Calculated properties

Crystal, Space group, Method, Phonon-limited resistivity at 300 K [μΩ cm]
orthorhombic TaCo, "Cmcm, #63", r²SCAN, 19